At the RPBE + harmonic transition-state theory on rescaled r2SCAN geometries and vibrations level, P_i diffusion in Ti [P63/mmc] (highest-D direction, (001) in-plane) (remark: not checked against measurements; most of the impurity would be trapped at vacancies, so a measured diffusivity would be lower; reaching this path from the most stable site may cost more) shows a log10 diffusivity (m²/s, T = 100 °C) of -16.0, a log10 diffusivity (m²/s, T = 400 °C) of -11.4, a log10 diffusivity (m²/s, T = 800 °C) of -9.2, an activation energy for diffusion from the Arrhenius slope at 400 °C of 0.77 eV and a log₁₀ of the diffusivity prefactor in m²/s at 400 °C of -5.6.

At the RPBE + harmonic transition-state theory on rescaled r2SCAN geometries and vibrations level, one nitrogen atom introduced into the amorphous Mo2C structure (neglecting quantum-mechanical tunneling, mean for the set of cells) (remark: not checked against measurements; a saddle's energy may be too low, if the glass itself settled; a most stable site has a host atom moved to another place, and a lower one may have been missed; a cell of the glass isn't fully settled; the settled glass's own saddles weren't calculated, which makes the barrier unsure; mostly host atoms move at a saddle, so the prefactor is poor; for H in metallic glasses such barriers are mostly above the measured ones; a learned potential made the glass; may be off by several orders of magnitude) shows a log₁₀[D(25 °C)/(m²/s)] of -44.8, a log₁₀[D(100 °C)/(m²/s)] of -37.1 and a log₁₀[D(400 °C)/(m²/s)] of -23.5.

According to RPBE + harmonic transition-state theory on rescaled r2SCAN geometries and vibrations, F_i diffusion in Nb4N3 [I4/mmm] (F on the N site with that N atom displaced, slowest direction (nearly isotropic)) (remark: not checked against measurements; the lowest interstitial has a host atom off its site, which may take a high barrier to reach; most of the impurity would be trapped at vacancies, so a measured diffusivity would be lower) has a log10 diffusivity (m²/s, T = 100 °C) of -46.8, a log10 diffusivity (m²/s, T = 400 °C) of -29.0, a log10 diffusivity (m²/s, T = 800 °C) of -20.6, an activation energy for diffusion from the Arrhenius slope at 400 °C of 2.98 eV and a log₁₀ of the diffusivity prefactor in m²/s at 400 °C of -6.6.

According to r2SCAN+rVV10 + harmonic transition-state theory on rescaled r2SCAN geometries and vibrations, B_i diffusion in TiSi2 [Cmcm] (via kick-out of Si by B, along [010], the slowest diffusion direction) (remark: not checked against measurements; one hop wasn't confirmed by a DFT saddle, so a barrier may be higher; most of the impurity would be trapped at vacancies, so a measured diffusivity would be lower; reaching this path from the most stable site may cost more) has a log10 diffusivity (m²/s, T = 100 °C) of -27.6, a log10 diffusivity (m²/s, T = 400 °C) of -17.6, a log10 diffusivity (m²/s, T = 800 °C) of -12.9, an activation energy for diffusion from the Arrhenius slope at 400 °C of 1.66 eV and a log₁₀ of the diffusivity prefactor in m²/s at 400 °C of -5.1.

At the PBEsol + harmonic transition-state theory on rescaled r2SCAN geometries and vibrations level, Cl migration by the interstitial mechanism in TaB2 [P6/mmm] (in the fastest direction, nearly isotropic) (remark: not checked against measurements; the real crystal is probably full of vacancies, unlike this ideal one; the small cell strains the interstitial, raising its energy; the small cell strains the saddle, raising its energy; most of the impurity would be trapped at vacancies, so a measured diffusivity would be lower) shows a log10 diffusivity (m²/s, T = 100 °C) of -18.5, a log10 diffusivity (m²/s, T = 400 °C) of -13.3, a log10 diffusivity (m²/s, T = 800 °C) of -10.9, an activation energy for diffusion from the Arrhenius slope at 400 °C of 0.86 eV and a log₁₀ of the diffusivity prefactor in m²/s at 400 °C of -6.9.

According to PBEsol + harmonic transition-state theory on rescaled r2SCAN geometries and vibrations, Ar migration by the interstitial mechanism in ZrSi2 [Cmcm] (at rest Ar takes a site of Si and pushes that atom out, in the fastest direction, along [100]) (remark: not checked against measurements; the small cell strains the saddle, raising its energy; one saddle of the network is mostly a move of host atoms, with an assumed prefactor; most of the impurity would be trapped at vacancies, so a measured diffusivity would be lower; reaching this path from the most stable site may cost more) has a log10 diffusivity (m²/s, T = 100 °C) of -17.6, a log10 diffusivity (m²/s, T = 400 °C) of -12.9, a log10 diffusivity (m²/s, T = 800 °C) of -10.8, an activation energy for diffusion from the Arrhenius slope at 400 °C of 0.77 eV and a log₁₀ of the diffusivity prefactor in m²/s at 400 °C of -7.1.

According to r2SCAN + harmonic transition-state theory, P_i diffusion in NbSi2 [P6222] (kick-out path with P replacing lattice Si, slowest axis, lying in the (001) plane) (remark: not checked against measurements; one saddle of the network is mostly a move of host atoms, with an assumed prefactor; most of the impurity would be trapped at vacancies, so a measured diffusivity would be lower) has a log10 diffusivity (m²/s, T = 100 °C) of -19.2, a log10 diffusivity (m²/s, T = 400 °C) of -13.3, a log10 diffusivity (m²/s, T = 800 °C) of -10.7, an activation energy for diffusion from the Arrhenius slope at 400 °C of 0.96 eV and a log₁₀ of the diffusivity prefactor in m²/s at 400 °C of -6.2.

According to RPBE + harmonic transition-state theory on rescaled r2SCAN geometries and vibrations, O_i diffusion in Mo2C [Pbcn] (along [001], the fastest diffusion direction) (remark: not checked against measurements; the lowest interstitial has a host atom off its site, which may take a high barrier to reach; in the undisturbed crystal it would dissolve less, bind to vacancies more strongly and perhaps move faster; most of the impurity would be trapped at vacancies, so a measured diffusivity would be lower; reaching this path from the most stable site may cost more) has a log10 diffusivity (m²/s, T = 100 °C) of -17.3, a log10 diffusivity (m²/s, T = 400 °C) of -12.6, a log10 diffusivity (m²/s, T = 800 °C) of -10.4, an activation energy for diffusion from the Arrhenius slope at 400 °C of 0.78 eV and a log₁₀ of the diffusivity prefactor in m²/s at 400 °C of -6.8.

According to PBEsol + harmonic transition-state theory on rescaled r2SCAN geometries and vibrations, He_i diffusion in Ni2Al3 [P-3m1] (highest-D direction, (001) in-plane) (remark: not checked against measurements) has a log10 diffusivity (m²/s, T = 100 °C) of -37.1, a log10 diffusivity (m²/s, T = 400 °C) of -22.8, a log10 diffusivity (m²/s, T = 800 °C) of -16.2, an activation energy for diffusion from the Arrhenius slope at 400 °C of 2.38 eV and a log₁₀ of the diffusivity prefactor in m²/s at 400 °C of -5.0.

According to PBEsol + harmonic transition-state theory on rescaled r2SCAN geometries and vibrations, B migration by the interstitial mechanism in WC [P-6m2] (on the way B takes a site of C and pushes that atom out, in the slowest direction, along [001]) (remark: not checked against measurements; a lower path may have been missed) has a log10 diffusivity (m²/s, T = 100 °C) of -81.4, a log10 diffusivity (m²/s, T = 400 °C) of -47.7, a log10 diffusivity (m²/s, T = 800 °C) of -32.1, an activation energy for diffusion from the Arrhenius slope at 400 °C of 5.60 eV and a log₁₀ of the diffusivity prefactor in m²/s at 400 °C of -5.8.

At the RPBE + harmonic transition-state theory on rescaled r2SCAN geometries and vibrations level, one oxygen atom introduced into the amorphous Mo36Si18N46 structure (neglecting quantum-mechanical tunneling, mean for the set of cells) (remark: not checked against measurements; the glass itself settled at a saddle, which makes this unsure; a most stable site has a host atom moved to another place, and a lower one may have been missed; for H in metallic glasses such barriers are mostly above the measured ones; a learned potential made the glass; may be off by several orders of magnitude) shows a log₁₀[D(25 °C)/(m²/s)] of -56.3, a log₁₀[D(100 °C)/(m²/s)] of -46.4 and a log₁₀[D(400 °C)/(m²/s)] of -28.7.

At the r2SCAN+rVV10 + harmonic transition-state theory on rescaled r2SCAN geometries and vibrations level, C migration by the interstitial mechanism in Ru2Al3 [I4/mmm] (in the slowest direction, within the (001) plane) (remark: not checked against measurements) shows a log10 diffusivity (m²/s, T = 100 °C) of -32.7, a log10 diffusivity (m²/s, T = 400 °C) of -20.8, a log10 diffusivity (m²/s, T = 800 °C) of -15.3, an activation energy for diffusion from the Arrhenius slope at 400 °C of 1.98 eV and a log₁₀ of the diffusivity prefactor in m²/s at 400 °C of -6.0.